Formula & System & Method & Remark & Principal ²⁷Al hyperfine value (smallest in size) [MHz] & Principal ²⁷Al hyperfine value (middle in size) [MHz] & Principal ²⁷Al hyperfine value (largest in size) [MHz] \\
\hline
corundum (aluminum(III) oxide) & Hf–Zn defect pair (HfAl–ZnAl), charge -1, spin 1/2, about C1 symmetry, nucleus: Al with 6 O at 1.78 to 2.01 Å, 3.63 Å from the atom with the most spin & HSE06 & the isotropic part lacks core polarization & 32.1 & 32.1 & 36.1 \\